DFT results

crystal, case, functional, remark, result
gaseous CuCl(NH2)⁻, "singlet, anion of: amidochlorocopper", ωB97X-D3(BJ), -, Cu Hirshfeld charge 0.10 e; Cl Hirshfeld charge -0.58 e; sum of Hirshfeld atomic charges in the amido ligand -0.51 e
gaseous CuF(NH2)⁺, "triplet, cation of: amidofluorocopper", ωB97X-D3(BJ), a ground state's spin is unsure, Cu Hirshfeld charge 0.97 e; F Hirshfeld charge -0.31 e; sum of Hirshfeld atomic charges in the amido ligand 0.33 e; Hirshfeld spin on Cu 0.86; Hirshfeld spin on F 0.18; Hirshfeld spin population of the amido group 0.95